Relaxed structures from a DFT study of Be on Al's site in Al7BN8 (Cm)

They can include metastable forms and reference structures, such as a clean host or a free molecule. Learned potentials proposed many of the starting structures, and made any amorphous part.

A periodic cell (Al41B6BeN48, charge -1), relaxed in r2SCAN with forces of up to 0.22 eV/Å left:
96
Lattice="9.7657 0 0.0055 4.8829 -9.1373 0.0027 -0.0177 0 -10.5579" pbc="T T T"
Al 4.868 -3.044 -10.553
Al 4.904 -9.122 -10.544
N 7.972 -9.06 -10.489
Al 9.837 -9.114 -10.513
Al 5.055 -6.118 -10.522
Al 9.704 -6.124 -10.542
N 12.92 -6.091 -10.528
N 8.004 -3.056 -10.531
Al 9.884 -3.055 -10.528
Be 7.312 -7.682 -9.675
Al 2.488 -4.605 -9.653
Al 7.371 -4.575 -9.656
Al 7.37 -1.555 -9.652
N 5.552 -7.65 -9.642
N 10.4 -7.589 -9.63
Al 12.268 -7.582 -9.642
N 10.367 -4.611 -9.639
N 5.488 -4.539 -9.636
N 5.485 -1.539 -9.642
N 10.368 -1.508 -9.632
Al 2.485 -1.438 -9.643
Al 5.001 -7.608 -7.889
Al 9.786 -7.642 -7.88
Al 4.953 -4.587 -7.861
Al 9.834 -4.569 -7.859
Al 4.952 -1.512 -7.861
Al 9.835 -1.541 -7.857
N 7.888 -7.766 -7.829
N 12.824 -7.489 -7.795
N 3.032 -4.699 -7.801
N 7.916 -4.45 -7.802
N 7.915 -1.653 -7.801
N 3.038 -1.405 -7.8
B 7.338 -9.112 -7.034
Al 12.266 -9.131 -6.985
N 5.542 -6.092 -6.994
Al 7.383 -6.128 -7.013
N 10.582 -6.109 -7.019
B 12.219 -6.106 -7.005
B 7.335 -3.058 -7.006
N 10.421 -3.055 -6.99
Al 2.498 -3.046 -6.985
N 5.701 -3.049 -7.014
N 0.819 -0.011 -7.017
N 5.54 0.001 -6.996
N 7.864 -9.136 -5.388
N 12.746 -6.096 -5.394
N 7.862 -3.05 -5.4
Al 4.881 -6.097 -5.284
N 8.014 -6.097 -5.268
Al 9.893 -6.1 -5.262
Al 9.762 -3.053 -5.274
N 3.131 -3.045 -5.252
Al 5.011 -3.047 -5.255
Al 0.133 -0.004 -5.264
Al 4.876 0 -5.28
N 8.017 -0.004 -5.256
N 5.496 -7.593 -4.359
Al 7.381 -7.584 -4.362
N 10.383 -7.643 -4.352
Al 12.264 -7.65 -4.359
N 5.497 -4.597 -4.358
Al 7.381 -4.609 -4.368
N 10.382 -4.552 -4.355
Al 2.498 -4.54 -4.364
N 10.381 -1.554 -4.354
Al 2.5 -1.548 -4.357
N 5.497 -1.499 -4.353
Al 7.38 -1.494 -4.364
Al 4.962 -7.627 -2.577
Al 9.846 -7.604 -2.569
Al 4.964 -4.562 -2.574
Al 9.845 -4.587 -2.57
Al 4.96 -1.53 -2.568
Al 9.847 -1.512 -2.572
N 12.809 -7.74 -2.514
N 7.931 -7.486 -2.524
N 7.932 -4.689 -2.525
N 3.045 -4.441 -2.518
N 3.043 -1.637 -2.506
N 7.926 -1.399 -2.518
Al 7.392 -9.106 -1.658
N 5.71 -6.095 -1.742
B 7.346 -6.112 -1.681
N 10.432 -6.095 -1.698
Al 12.276 -6.092 -1.685
Al 7.392 -3.053 -1.701
B 2.46 -3.033 -1.71
N 5.55 -3.047 -1.713
N 10.594 -3.047 -1.73
N 0.667 -0.002 -1.723
N 5.708 0.001 -1.718
B 7.343 0 -1.702
N 7.839 -6.126 -0.122
N 2.984 -3.031 -0.118
N 7.891 -0.003 -0.124

A periodic cell (Al41B6BeN48, charge +1), relaxed in r2SCAN with forces of up to 0.48 eV/Å left:
96
Lattice="9.7657 0 0.0055 4.8829 -9.1373 0.0027 -0.0177 0 -10.5579" pbc="T T T"
Al 4.863 -3.051 -10.554
N 7.98 -9.072 -10.5
Al 9.861 -9.115 -10.515
Al 5.097 -6.123 -10.533
N 12.972 -6.091 -10.549
N 8.006 -3.11 -10.534
Al 9.895 -3.075 -10.519
Al 9.815 -6.134 -10.42
N 8.045 -6.249 -9.784
N 5.542 -7.682 -9.652
Be 7.274 -7.742 -9.704
N 10.545 -7.635 -9.667
Al 12.372 -7.609 -9.659
Al 7.357 -1.563 -9.663
Al 2.532 -4.61 -9.645
N 10.43 -4.585 -9.601
N 5.514 -4.547 -9.641
Al 2.471 -1.453 -9.646
N 5.462 -1.55 -9.633
N 10.361 -1.519 -9.625
Al 7.38 -4.514 -9.498
N 8.131 -7.012 -8.396
Al 9.911 -7.515 -7.963
Al 5.031 -7.616 -7.883
Al 4.959 -4.57 -7.861
Al 9.786 -1.566 -7.869
Al 4.946 -1.484 -7.851
N 12.865 -7.488 -7.785
N 3.065 -4.704 -7.795
Al 9.839 -4.541 -7.842
N 7.885 -1.592 -7.802
N 7.915 -4.256 -7.713
N 2.995 -1.417 -7.74
Al 7.392 -5.937 -7.075
N 10.358 -9.057 -7.027
Al 12.231 -9.093 -6.993
N 5.568 -6.09 -7.006
N 10.644 -6.062 -7.012
B 12.253 -6.089 -6.994
Al 2.487 -3.12 -6.96
N 5.678 -3.011 -7.006
B 7.333 -2.983 -6.983
N 10.42 -3.037 -6.967
N 0.85 -0.07 -6.98
B 2.298 -0.447 -6.78
N 12.744 -6.1 -5.385
N 7.849 -3.011 -5.375
N 2.945 -0.083 -5.431
Al 4.867 -6.099 -5.302
N 8.01 -6.122 -5.344
Al 9.896 -6.103 -5.285
Al 4.987 -3.044 -5.257
Al 9.744 -3.049 -5.257
Al 4.871 -0.006 -5.299
N 7.966 -0.003 -5.254
N 3.109 -3.068 -5.23
Al 0.061 -0.024 -5.237
Al 7.336 -7.616 -4.482
Al 7.363 -4.595 -4.46
N 5.472 -7.607 -4.383
N 10.34 -7.645 -4.356
Al 12.229 -7.645 -4.362
Al 2.47 -4.565 -4.357
N 5.487 -4.603 -4.375
N 5.46 -1.493 -4.357
N 10.35 -4.564 -4.345
Al 2.467 -1.611 -4.298
N 10.359 -1.555 -4.334
Al 7.342 -1.49 -4.348
Al 4.913 -7.666 -2.602
Al 9.831 -7.601 -2.57
N 7.878 -7.457 -2.607
N 7.881 -4.77 -2.58
Al 9.833 -4.609 -2.564
Al 4.915 -4.545 -2.601
Al 4.943 -1.533 -2.566
Al 9.813 -1.529 -2.558
N 12.773 -7.746 -2.521
N 3.009 -4.459 -2.514
N 3.026 -1.644 -2.489
N 7.897 -1.429 -2.514
B 7.204 -6.117 -2.235
N 5.751 -6.107 -1.816
Al 7.366 -9.115 -1.667
Al 12.243 -6.107 -1.67
N 5.528 -3.063 -1.722
Al 7.359 -3.084 -1.696
N 10.569 -3.063 -1.727
B 2.443 -3.049 -1.693
N 0.652 -0.008 -1.734
N 5.683 -0.004 -1.731
B 7.327 -0.023 -1.7
N 10.37 -6.102 -1.646
N 2.985 -3.034 -0.112
N 7.904 -0.043 -0.149
Al 0.03 -0.019 -0.004

A periodic cell (Al41B6BeN48, charge +3), relaxed in r2SCAN with forces of up to 0.31 eV/Å left:
96
Lattice="9.7657 0 0.0055 4.8829 -9.1373 0.0027 -0.0177 0 -10.5579" pbc="T T T"
N 7.987 -9.073 -10.499
Al 9.945 -6.162 -10.475
N 8.001 -3.096 -10.533
Al 9.886 -3.065 -10.536
Al 5 -0.009 -10.538
Be 7.148 -7.927 -9.817
N 5.58 -7.667 -9.658
N 10.541 -7.665 -9.675
Al 12.37 -7.626 -9.675
Al 7.353 -1.547 -9.661
Al 2.52 -4.617 -9.645
N 5.506 -4.563 -9.64
N 10.384 -4.599 -9.606
N 5.454 -1.564 -9.634
Al 2.465 -1.491 -9.639
N 10.359 -1.516 -9.627
N 8.194 -6.181 -9.55
Al 7.332 -4.399 -9.451
N 8.245 -6.809 -8.409
Al 5.004 -7.621 -7.867
Al 10.051 -7.565 -7.943
Al 4.934 -4.568 -7.855
Al 9.784 -1.558 -7.869
N 12.847 -7.494 -7.803
N 3.043 -4.712 -7.801
Al 9.843 -4.504 -7.821
N 7.883 -1.595 -7.802
Al 4.943 -1.503 -7.849
N 7.918 -4.232 -7.692
N 2.995 -1.411 -7.746
N 10.37 -9.089 -7.017
Al 12.246 -9.114 -6.981
N 5.557 -6.096 -7.016
N 10.603 -6.053 -7.016
B 12.264 -6.076 -7.001
Al 7.346 -5.841 -6.979
Al 2.486 -3.113 -6.953
N 5.673 -3.022 -7.006
B 7.332 -2.961 -6.957
N 10.424 -3.017 -6.963
N 0.853 -0.055 -6.991
B 2.296 -0.454 -6.771
N 12.73 -6.1 -5.417
N 7.845 -3.006 -5.369
N 2.944 -0.083 -5.434
Al 4.86 -6.101 -5.293
N 8.007 -6.116 -5.318
Al 9.889 -6.101 -5.268
Al 4.985 -3.047 -5.252
Al 9.744 -3.04 -5.252
Al 4.868 -0.018 -5.29
N 7.976 -0.004 -5.256
N 3.112 -3.07 -5.234
Al 0.067 -0.023 -5.232
Al 7.333 -7.623 -4.475
Al 12.227 -7.651 -4.375
N 5.472 -7.604 -4.384
N 10.339 -7.649 -4.369
Al 2.465 -4.562 -4.365
N 5.489 -4.608 -4.377
Al 7.364 -4.582 -4.431
N 10.347 -4.561 -4.351
N 5.462 -1.5 -4.356
Al 2.467 -1.619 -4.301
N 10.363 -1.552 -4.334
Al 7.341 -1.483 -4.344
Al 4.909 -7.672 -2.612
Al 9.831 -7.616 -2.592
N 7.877 -7.462 -2.594
N 7.882 -4.771 -2.564
Al 9.833 -4.606 -2.575
Al 4.912 -4.544 -2.609
Al 4.943 -1.545 -2.573
Al 9.809 -1.531 -2.565
N 12.771 -7.755 -2.531
N 3.008 -4.459 -2.521
N 3.025 -1.656 -2.486
N 7.893 -1.424 -2.51
B 7.203 -6.117 -2.239
N 5.75 -6.112 -1.807
N 10.382 -6.113 -1.679
Al 12.258 -6.11 -1.705
B 2.432 -3.056 -1.708
N 5.525 -3.07 -1.721
Al 7.353 -3.078 -1.7
N 10.565 -3.067 -1.733
N 0.652 -0.008 -1.734
Al 2.478 0 -1.703
N 5.679 -0.009 -1.74
B 7.329 -0.029 -1.723
N 2.97 -3.051 -0.106
N 7.902 -0.04 -0.149
Al 5.073 -6.106 -0.001
N 12.965 -6.101 0.004
Al 4.872 -3.057 -0.008
Al 9.78 -0.04 -0.018

A periodic cell (Al41B6BeN48, atomic moments summing to 0.7 μB), relaxed in r2SCAN with forces of up to 0.24 eV/Å left:
96
Lattice="9.7657 0 0.0055 4.8829 -9.1373 0.0027 -0.0177 0 -10.5579" pbc="T T T"
Al 4.903 -9.126 -10.543
N 7.982 -9.062 -10.474
Al 9.849 -9.108 -10.522
Al 5.067 -6.116 -10.525
N 12.939 -6.084 -10.534
Al 9.879 -3.054 -10.529
Al 4.859 -3.047 -10.549
N 8.003 -3.035 -10.537
Be 7.339 -7.613 -9.733
N 10.458 -7.581 -9.683
Al 12.311 -7.585 -9.663
Al 2.485 -4.615 -9.654
Al 7.373 -4.555 -9.677
Al 7.349 -1.545 -9.66
N 5.552 -7.656 -9.63
N 10.36 -4.611 -9.635
N 5.494 -4.54 -9.633
N 5.454 -1.537 -9.627
N 10.36 -1.508 -9.617
Al 2.468 -1.435 -9.632
N 8.054 -7.241 -8.205
Al 5.014 -7.622 -7.879
Al 9.894 -7.555 -7.941
Al 4.953 -4.587 -7.866
Al 9.828 -4.554 -7.862
Al 9.785 -1.571 -7.867
N 12.836 -7.502 -7.793
N 3.042 -4.714 -7.8
N 7.909 -4.351 -7.81
N 7.882 -1.624 -7.799
Al 4.944 -1.506 -7.848
N 2.996 -1.422 -7.721
N 10.368 -9.093 -7.016
Al 12.235 -9.115 -6.988
N 5.545 -6.101 -6.99
N 10.618 -6.075 -7.014
B 12.234 -6.096 -6.993
Al 7.373 -5.972 -7.025
Al 2.482 -3.128 -6.954
N 10.413 -3.053 -6.979
N 5.683 -3.037 -7.011
B 7.327 -3.03 -7.016
N 0.846 -0.075 -6.968
B 2.3 -0.444 -6.755
N 12.745 -6.106 -5.386
N 7.85 -3.049 -5.4
N 2.947 -0.074 -5.407
Al 4.874 -6.106 -5.277
N 8.014 -6.119 -5.299
Al 9.897 -6.104 -5.268
Al 9.745 -3.061 -5.261
Al 4.871 -0.014 -5.285
N 7.983 -0.013 -5.258
N 3.121 -3.069 -5.232
Al 5.004 -3.062 -5.25
Al 0.08 -0.016 -5.216
N 10.359 -7.656 -4.365
Al 12.246 -7.656 -4.354
N 5.487 -7.607 -4.36
Al 7.36 -7.593 -4.373
N 5.495 -4.609 -4.359
Al 7.377 -4.617 -4.377
N 10.374 -4.56 -4.354
N 5.476 -1.506 -4.358
Al 7.36 -1.508 -4.357
Al 2.49 -4.565 -4.344
Al 2.478 -1.613 -4.288
N 10.367 -1.564 -4.335
Al 4.955 -7.629 -2.569
Al 9.835 -7.61 -2.576
Al 4.959 -4.567 -2.572
Al 9.837 -4.588 -2.571
Al 4.956 -1.533 -2.562
Al 9.827 -1.516 -2.551
N 12.801 -7.748 -2.521
N 7.921 -7.496 -2.543
N 7.923 -4.692 -2.546
N 3.041 -4.444 -2.509
N 3.038 -1.645 -2.479
N 7.913 -1.406 -2.523
N 5.712 -6.097 -1.751
B 7.344 -6.092 -1.715
N 10.439 -6.098 -1.725
Al 12.279 -6.099 -1.685
N 5.54 -3.05 -1.71
Al 7.382 -3.058 -1.704
N 10.59 -3.05 -1.726
B 2.454 -3.043 -1.693
N 0.664 -0.004 -1.717
N 5.705 -0.003 -1.729
B 7.339 -0.005 -1.706
Al 7.388 -9.105 -1.649
N 7.86 -6.083 -0.177
N 2.975 -3.03 -0.093
N 7.896 -0.011 -0.131
Al 9.741 -6.118 -0.012

A periodic cell (Al41B6BeN48, charge +2, atomic moments summing to 0.7 μB), relaxed in r2SCAN with forces of up to 0.55 eV/Å left:
96
Lattice="9.7657 0 0.0055 4.8829 -9.1373 0.0027 -0.0177 0 -10.5579" pbc="T T T"
N 7.983 -9.066 -10.495
Al 9.872 -9.133 -10.527
Al 5.07 -6.114 -10.546
N 8.006 -3.108 -10.535
Al 9.894 -3.071 -10.527
Al 9.876 -6.148 -10.446
Be 7.229 -7.825 -9.752
N 5.577 -7.669 -9.655
N 10.538 -7.651 -9.671
Al 12.366 -7.618 -9.668
N 8.109 -6.226 -9.65
Al 7.358 -1.558 -9.664
Al 2.523 -4.609 -9.648
N 5.509 -4.555 -9.641
N 10.409 -4.593 -9.606
N 5.461 -1.557 -9.634
Al 2.468 -1.469 -9.645
N 10.36 -1.516 -9.626
Al 7.354 -4.456 -9.473
N 8.172 -6.907 -8.422
Al 9.971 -7.541 -7.955
Al 5.013 -7.618 -7.877
Al 4.941 -4.57 -7.859
Al 9.784 -1.563 -7.87
Al 4.944 -1.494 -7.851
N 12.854 -7.493 -7.797
N 3.049 -4.708 -7.799
Al 9.841 -4.526 -7.836
N 7.882 -1.594 -7.802
N 7.915 -4.246 -7.702
N 2.994 -1.414 -7.743
N 10.358 -9.072 -7.023
Al 12.235 -9.103 -6.987
N 5.558 -6.093 -7.011
N 10.624 -6.061 -7.018
B 12.25 -6.083 -6.994
Al 7.365 -5.89 -7.028
Al 2.484 -3.117 -6.956
N 5.673 -3.018 -7.007
B 7.331 -2.973 -6.971
N 10.419 -3.029 -6.966
N 0.85 -0.062 -6.986
B 2.294 -0.453 -6.774
N 12.738 -6.101 -5.397
N 7.847 -3.01 -5.373
N 2.944 -0.084 -5.433
Al 4.861 -6.101 -5.297
N 8.01 -6.121 -5.335
Al 9.897 -6.102 -5.279
Al 4.986 -3.046 -5.253
Al 9.744 -3.045 -5.255
Al 4.869 -0.013 -5.292
N 7.97 -0.003 -5.256
N 3.11 -3.07 -5.232
Al 0.063 -0.023 -5.233
Al 7.335 -7.621 -4.479
N 5.472 -7.605 -4.382
N 10.338 -7.647 -4.362
Al 12.227 -7.647 -4.367
Al 2.468 -4.564 -4.359
N 5.489 -4.606 -4.376
Al 7.365 -4.59 -4.447
N 5.463 -1.497 -4.356
N 10.348 -4.563 -4.349
Al 2.468 -1.616 -4.298
N 10.362 -1.554 -4.334
Al 7.343 -1.488 -4.346
Al 4.912 -7.668 -2.606
Al 9.833 -7.609 -2.579
N 7.879 -7.459 -2.6
N 7.885 -4.77 -2.573
Al 9.837 -4.607 -2.57
Al 4.916 -4.544 -2.605
Al 4.946 -1.54 -2.57
Al 9.815 -1.528 -2.561
N 12.773 -7.749 -2.525
N 3.011 -4.459 -2.516
N 3.028 -1.649 -2.486
N 7.899 -1.426 -2.512
B 7.205 -6.116 -2.241
N 5.754 -6.109 -1.81
Al 7.366 -9.125 -1.681
N 10.374 -6.108 -1.659
Al 12.249 -6.108 -1.687
B 2.441 -3.052 -1.698
N 5.529 -3.067 -1.722
Al 7.359 -3.08 -1.7
N 10.568 -3.064 -1.73
N 0.654 -0.006 -1.733
N 5.683 -0.007 -1.735
B 7.332 -0.025 -1.71
N 2.981 -3.038 -0.11
N 7.906 -0.041 -0.148
N 12.975 -6.097 0.008
Al 4.878 -3.053 -0.003
Al 0.029 -0.024 -0.011

A periodic cell (Al41B6BeN48, charge -1), relaxed in r2SCAN with forces of up to 0.16 eV/Å left:
96
Lattice="9.7657 0 0.0055 4.8829 -9.1373 0.0027 -0.0177 0 -10.5579" pbc="T T T"
Al 4.877 -9.112 -10.517
N 8.008 -9.127 -10.52
Al 9.89 -9.127 -10.523
Al 5.004 -6.11 -10.498
Al 9.754 -6.099 -10.545
N 12.892 -6.082 -10.532
N 8.009 -3.046 -10.534
Al 9.887 -3.04 -10.53
Al 7.322 -7.651 -9.605
N 5.457 -7.635 -9.567
N 10.395 -7.586 -9.631
Al 12.295 -7.572 -9.607
Al 2.487 -4.599 -9.643
N 10.369 -4.591 -9.634
N 5.492 -4.538 -9.639
Al 7.369 -4.539 -9.642
Al 7.377 -1.55 -9.641
Al 2.49 -1.49 -9.644
N 5.493 -1.547 -9.64
N 10.378 -1.499 -9.635
Be 4.953 -7.566 -7.86
Al 9.845 -7.629 -7.856
Al 4.948 -4.626 -7.859
Al 9.831 -4.552 -7.852
Al 4.958 -1.517 -7.856
N 7.94 -7.751 -7.794
N 12.829 -7.464 -7.782
N 3.03 -4.69 -7.806
N 7.912 -4.45 -7.798
N 7.922 -1.643 -7.798
Al 9.851 -1.489 -7.85
N 3.039 -1.405 -7.806
N 5.703 -9.09 -7.038
B 7.3 -9.114 -7.014
Al 12.295 -9.102 -6.988
N 5.518 -6.154 -7.033
Al 7.346 -6.123 -6.994
N 10.584 -6.09 -7.017
B 12.236 -6.129 -7.016
N 5.705 -3.059 -7.02
Al 2.498 -3.047 -6.987
B 7.336 -3.044 -7.004
N 10.421 -3.032 -6.994
N 5.555 -0.005 -6.993
N 7.867 -9.135 -5.385
N 12.745 -6.092 -5.384
N 7.864 -3.045 -5.393
Al 5.025 -9.112 -5.294
Al 4.879 -6.119 -5.321
N 8.015 -6.094 -5.263
Al 9.895 -6.092 -5.264
Al 5.016 -3.053 -5.261
N 3.137 -3.043 -5.257
Al 9.765 -3.035 -5.277
Al 4.882 0.001 -5.282
N 12.907 -9.135 -5.249
Al 7.378 -7.581 -4.364
N 10.381 -7.638 -4.351
Al 12.267 -7.645 -4.364
N 5.494 -4.608 -4.367
Al 7.375 -4.606 -4.373
Al 2.5 -4.54 -4.374
N 10.379 -4.54 -4.357
Al 2.493 -1.55 -4.371
N 5.5 -1.5 -4.357
Al 7.385 -1.485 -4.369
N 10.379 -1.533 -4.357
N 5.501 -7.586 -4.346
Al 4.96 -7.626 -2.573
Al 9.843 -7.601 -2.573
Al 4.963 -4.567 -2.581
Al 9.84 -4.576 -2.578
Al 4.961 -1.534 -2.578
Al 9.844 -1.497 -2.574
N 12.805 -7.738 -2.512
N 7.926 -7.49 -2.515
N 7.922 -4.694 -2.522
N 3.043 -4.443 -2.524
N 3.042 -1.644 -2.521
N 7.926 -1.397 -2.517
N 5.547 -9.131 -1.695
Al 7.388 -9.133 -1.688
N 10.592 -9.135 -1.729
B 12.228 -9.133 -1.704
N 5.71 -6.095 -1.72
B 7.338 -6.098 -1.704
N 10.427 -6.086 -1.711
Al 12.27 -6.091 -1.692
B 2.46 -3.045 -1.721
N 5.547 -3.048 -1.719
Al 7.389 -3.046 -1.702
N 10.592 -3.04 -1.736
N 12.758 -9.135 -0.112
N 7.868 -6.1 -0.111
N 2.99 -3.045 -0.126
Al 4.89 -3.048 0.003

A periodic cell (Al41B6BeN48, charge +1), relaxed in r2SCAN with forces of up to 0.41 eV/Å left:
96
Lattice="9.7657 0 0.0055 4.8829 -9.1373 0.0027 -0.0177 0 -10.5579" pbc="T T T"
Al 4.916 -9.122 -10.548
N 8.053 -9.129 -10.532
Al 9.934 -9.124 -10.518
Al 5.045 -6.107 -10.524
Al 9.806 -6.105 -10.52
N 12.925 -6.128 -10.456
N 8.027 -3.083 -10.542
N 5.485 -1.559 -9.655
Al 7.353 -1.6 -9.687
Al 7.394 -7.653 -9.644
Al 12.433 -7.724 -9.63
N 5.555 -7.625 -9.63
N 10.517 -7.597 -9.582
Al 2.485 -4.62 -9.62
Al 7.375 -4.562 -9.649
N 10.382 -4.586 -9.615
N 5.484 -4.541 -9.629
Al 2.501 -1.468 -9.648
N 10.386 -1.502 -9.639
Be 5.066 -7.478 -8.02
N 13.217 -8.102 -7.88
Al 4.948 -4.627 -7.854
Al 9.8 -4.491 -7.862
Al 5.056 -1.544 -7.869
Al 9.651 -1.528 -7.946
N 8.039 -7.772 -7.775
Al 9.977 -7.585 -7.83
N 7.905 -4.503 -7.796
N 7.783 -1.831 -7.82
N 3.098 -1.315 -7.775
N 2.993 -4.646 -7.716
N 4.759 -8.925 -7.261
N 5.521 -6.17 -7.071
B 7.91 -9.106 -7.009
Al 7.352 -6.135 -6.99
N 10.625 -5.992 -6.956
N 5.657 -3.101 -6.995
B 7.291 -3.12 -7.019
Al 2.472 -2.93 -6.955
N 10.395 -2.944 -7.013
N 5.581 -0.001 -6.981
Al 7.418 -0.195 -6.926
B 12.091 -5.652 -6.738
N 7.921 -9.112 -5.469
Al 4.877 -6.097 -5.351
N 12.714 -6.006 -5.387
N 7.837 -3.055 -5.389
Al 14.58 -9.057 -5.314
N 7.989 -6.088 -5.265
Al 9.733 -2.997 -5.279
Al 9.857 -9.125 -5.233
Al 9.843 -6.049 -5.206
Al 4.978 -3.059 -5.243
N 3.1 -3.01 -5.239
N 7.861 -0.006 -5.158
N 5.467 -7.59 -4.404
Al 7.356 -7.573 -4.385
N 5.468 -4.613 -4.369
Al 7.352 -4.604 -4.364
Al 2.478 -1.508 -4.379
N 10.359 -1.451 -4.433
N 10.351 -7.591 -4.334
Al 12.215 -7.607 -4.329
Al 2.479 -4.47 -4.292
N 10.364 -4.495 -4.343
N 5.461 -1.518 -4.336
Al 7.334 -1.528 -4.312
Al 4.966 -7.622 -2.593
Al 4.965 -4.57 -2.576
Al 9.833 -4.576 -2.556
Al 4.944 -1.537 -2.555
Al 9.845 -1.483 -2.605
N 12.817 -7.724 -2.512
Al 9.838 -7.595 -2.549
N 7.923 -7.496 -2.541
N 7.921 -4.714 -2.524
N 3.044 -4.44 -2.478
N 3.028 -1.638 -2.525
N 7.931 -1.425 -2.518
N 10.598 -3.028 -1.753
N 5.562 -9.127 -1.724
Al 7.396 -9.127 -1.695
N 10.604 -9.136 -1.732
N 5.726 -6.094 -1.739
B 7.353 -6.099 -1.726
N 10.446 -6.086 -1.691
N 5.548 -3.054 -1.715
Al 7.392 -3.066 -1.7
B 2.45 -3.043 -1.712
B 7.365 -0.027 -1.722
Al 12.29 -6.106 -1.644
N 7.908 -0.067 -0.182
N 7.919 -6.11 -0.109
N 2.983 -3.049 -0.089
Al 4.881 -3.061 -0.003
Al 9.921 -3.046 0.006

A periodic cell (Al41B6BeN48, charge +3), relaxed in r2SCAN with forces of up to 0.26 eV/Å left:
96
Lattice="9.7657 0 0.0055 4.8829 -9.1373 0.0027 -0.0177 0 -10.5579" pbc="T T T"
Al 4.923 -9.099 -10.547
N 8.056 -9.128 -10.539
Al 9.925 -9.128 -10.527
Al 9.797 -6.074 -10.534
N 12.93 -6.088 -10.487
N 8.034 -3.065 -10.531
Al 9.905 -3.036 -10.529
N 5.594 -7.581 -9.688
Al 7.441 -7.63 -9.693
Al 12.337 -7.639 -9.741
Al 7.344 -1.596 -9.686
N 10.475 -7.581 -9.588
Al 2.485 -4.593 -9.628
N 10.385 -4.574 -9.6
N 5.485 -4.524 -9.625
Al 7.377 -4.55 -9.648
Al 2.507 -1.454 -9.644
N 5.485 -1.548 -9.643
N 10.381 -1.461 -9.583
Be 5.369 -7.372 -8.12
N 13.154 -8.336 -8.005
Al 4.945 -4.615 -7.858
Al 9.805 -4.515 -7.853
Al 5.002 -1.565 -7.876
Al 9.633 -1.63 -7.924
N 8 -7.779 -7.775
Al 9.945 -7.588 -7.832
N 7.908 -4.505 -7.788
N 7.798 -1.863 -7.802
N 3.074 -1.321 -7.77
N 2.992 -4.656 -7.718
N 14.323 -8.678 -7.582
N 5.538 -6.17 -7.07
B 7.899 -9.118 -7
Al 7.382 -6.12 -6.969
N 10.626 -6.011 -6.955
B 7.29 -3.157 -7.01
N 5.661 -3.102 -6.993
N 10.4 -2.97 -6.977
N 5.527 -0.015 -6.974
Al 2.479 -2.942 -6.944
Al 7.297 -0.347 -6.882
B 12.08 -5.639 -6.737
N 7.891 -9.124 -5.463
N 12.723 -6.033 -5.41
N 7.84 -3.062 -5.375
Al 4.882 -6.098 -5.343
N 7.997 -6.093 -5.252
Al 9.812 -9.134 -5.215
Al 9.851 -6.065 -5.193
Al 4.987 -3.066 -5.238
N 3.112 -3.02 -5.239
Al 9.732 -3.04 -5.247
N 7.906 -0.026 -5.202
Al 14.593 -9.128 -5.076
N 5.478 -7.595 -4.4
Al 7.375 -7.575 -4.369
N 5.474 -4.623 -4.373
Al 2.5 -1.535 -4.354
N 10.374 -1.515 -4.374
N 10.36 -7.614 -4.338
Al 12.215 -7.613 -4.341
Al 7.355 -4.611 -4.347
Al 2.492 -4.476 -4.291
N 10.381 -4.521 -4.331
Al 7.332 -1.55 -4.289
N 5.469 -1.515 -4.336
Al 4.973 -7.606 -2.566
Al 4.969 -4.552 -2.581
N 12.82 -7.732 -2.521
Al 9.841 -7.591 -2.547
N 7.927 -7.49 -2.535
N 7.927 -4.704 -2.518
Al 9.839 -4.575 -2.546
N 3.052 -4.425 -2.483
N 3.035 -1.636 -2.516
Al 4.947 -1.533 -2.548
Al 9.851 -1.504 -2.547
N 7.935 -1.399 -2.5
N 5.733 -6.077 -1.754
B 7.352 -0.013 -1.757
N 5.563 -9.124 -1.717
Al 7.402 -9.125 -1.699
N 10.619 -9.128 -1.73
B 7.362 -6.081 -1.734
N 10.455 -6.085 -1.692
Al 12.293 -6.079 -1.676
Al 7.394 -3.064 -1.69
B 2.459 -3.033 -1.702
N 5.555 -3.044 -1.711
N 10.604 -3.031 -1.722
N 7.925 -6.082 -0.12
N 2.979 -3.029 -0.084
N 7.919 -0.044 -0.126
Al 5.068 -6.06 0.003
Al 4.878 -3.045 -0.004
